V_O+H near the SiO<sub>2</sub>/4H-SiC polar-face interfaces (in a-SiO<sub>2</sub> 3.1 Å from interface 1, the Si-face 4H-SiC(0001)/a-SiO<sub>2</sub> interface) was studied in HISS (remark: one site in one model; the passivant doesn't stay bonded at the defect; the same calculation in HSE06 missed its lab check), where its transition level above valence band of 4H-SiC (+3/+1) equals 0.07 eV.